First-principles data

Task: estimate the r2SCAN+rVV10 result for Y (single atom) / free-standing pristine 1L 1H-MoTe<sub>2</sub> (at its deepest site).
Answer: normal distance to the central plane of the 2D layer 0.00 angstrom, Bader charge of Y 1.55 e, Hirshfeld spin moment of Y 0.14 μB, total magnetization 1 μB, distance of closest approach between Y and Mo atoms 2.66 angstrom and distance of closest approach between Y and Te atoms 2.80 angstrom

Task: estimate the PBEsol on HSE06 geometries result for the model's 23 Si atoms bonded to two C and two O in the 3C-SiC in a stack of SiO2 on 3C-SiC(001) (remark: atoms' shifts narrowly missed their lab check; one small model of the interface; the frozen core made Si's shifts 12% too large in test molecules).
Answer: mean initial-state Si 2p binding-energy shift (relative to the mean line inside the 3C-SiC) 0.38 eV, lowest initial-state Si 2p binding-energy shift (relative to the mean line inside the 3C-SiC) -0.21 eV and highest initial-state Si 2p binding-energy shift (relative to the mean line inside the 3C-SiC) 0.85 eV

Task: estimate the r2SCAN meta-GGA result for an interstitial C atom adjacent to an interstitial F atom (C<sub>i</sub>–F<sub>i</sub>) in diamond cubic elemental silicon (charge 0, Cs symmetry, local vibrational mode: the 3rd highest of 3, mainly a stretch of Si-F).
Answer: kinetic energy distribution (KED) fraction for the F atom in the defect 0.61, fractional contribution to the mode kinetic energy from a Si neighbour 1.65 Å away from the F of the defect 0.35, kinetic energy distribution (KED) fraction for the C atom in the defect 0.03 and vibration angle of the defect's F atom from a ⟨110⟩ direction 11 degrees

Task: estimate the r2SCAN meta-GGA result for Zn-Si co-doped h-BN-like AlN (8.33% Zn, 8.33% Si of cation sites), constrained to be planar (clamped to the wurtzite phase's (0001) plane at +1% biaxial strain, one quasi-random Al40Zn4Si4N48 cell) (remark: not checked against measurements).
Answer: total energy difference with respect to the wurtzite-phase film 389.4 meV per formula unit

Q: What does LAK on r2SCAN geometries give for an O atom (bonded to 2 In, 1 Ga and 1 Zn; 2.52 Å from the defect) at an O vacancy holding two H (charge +2; as one H on metal and a hydroxyl; the missing O was bonded to 2 In, 1 Ga and 1 Zn; nearest metals In at 2.0 Å, In at 2.2 Å, Ga at 2.2 Å, Zn at 2.9 Å and Ga at 3.4 Å) in amorphous mixed oxide of indium, gallium and zinc in the atomic proportions 3:1:2 (remark: such values missed their lab check; a learned potential made the glass)?
A: The ¹⁷O NMR quadrupolar coupling parameter C_Q is -2.02 MHz.

Task: estimate the HSE06 on r2SCAN geometries result for a Ga atom (neighbours O at 1.82, 1.83 and 1.92 Å; nearest metal Ga at 3.11 Å; 1.88 Å from the defect) with the most spin in its sphere at an O vacancy (charge +1; the missing O was bonded to 2 Ga and 1 Zn; nearest metals Ga at 1.9 Å, Ga at 1.9 Å, Ga at 3.5 Å, Ga at 3.6 Å and Zn at 3.6 Å) in amorphous oxide of Ga and Zn in the atomic ratio 1:1 (remark: a learned potential made the glass; the structure isn't a minimum in HSE06; this form is never the stable one in HSE06).
Answer: s-orbital spin population in the atom's PAW sphere 0.083 electrons, p-electron spin moment of the atom within its PAW sphere 0.099 electrons and d-orbital spin population in the atom's PAW sphere 0.010 electrons

Task: estimate the LAK on r2SCAN geometries result for a Ga atom (bonded to 4 O; 2.50 Å from the defect) at interstitial H (charge -1; as a hydroxyl; nearest metals Ga at 2.5 Å, In at 2.5 Å, Ga at 2.6 Å, Ga at 3.0 Å and Ga at 3.0 Å) in amorphous In-Ga-Zn oxide (In:Ga:Zn = 2:3:1) (remark: such values missed their lab check; a learned potential made the glass; it may ionize in a larger cell; metals trap two of the electrons, and in HSE06 such forms are almost never as stable as charge +1).
Answer: ⁷¹Ga C_Q 22.0 MHz

Task: estimate the scalar-relativistic CCSD(T) result for an isolated system of one neutral sodium atom and one neutral mercury atom (lowest electronic state found, relative to the separate atoms) (remark: not checked against measurements).
Answer: interatomic potential at 1.2 Å 50.35 eV, interatomic potential at 1.3 Å 33.49 eV, interatomic potential at 1.4 Å 22.59 eV, interatomic potential at 1.5 Å 15.49 eV, interatomic potential at 1.6 Å 10.77 eV and interatomic potential at 1.8 Å 5.359 eV